DFT results

formula, space group, method, p-type Fermi surface complexity factor calculated with the HSE06 hybrid functional, smallest principal hole effective mass (HSE06) [m_e], largest eigenvalue of the HSE06 hole effective mass tensor [m_e], HSE06 minimum direct VB1–VB2 splitting near the VBM [eV], assured valence-band Fermi surface complexity factor N_v*K* from HSE06, assured hole DOS mass m_dh calculated with the HSE06 hybrid functional [m_e]
ZnO, F-43m, hybrid DFT (HSE06), 2.3, 1.58, 1.58, 0.00, 2.3, 2.80
Cd4TeS3, P-43m, hybrid DFT (HSE06), 1.8, 0.81, 0.81, 0.00, 1.8, 1.20
TlIn3Se4, I422, hybrid DFT (HSE06), 1.4, 0.33, 1.84, 1.27, 1.4, 0.56
Zn2SiO4 phase II, -, hybrid DFT (HSE06), 4.8, 4.45, 8.56, 0.03, 4.8, 13.16
O5 Te2, "P2_1, #4", hybrid DFT (HSE06), 1.7, 1.99, 8.25, 0.47, 1.7, 4.76
TlIn5S6, P21/m, hybrid DFT (HSE06), 1.6, 0.34, 2.33, 0.26, 1.6, 0.70
S3 Sr1, "P-42_1m, #113", hybrid DFT (HSE06), 2.4, 2.19, 2.99, 0.02, 2.4, 3.82
CdIn2GeN4, I-42m, hybrid DFT (HSE06), 1.6, 0.62, 1.10, 0.09, 1.5, 1.14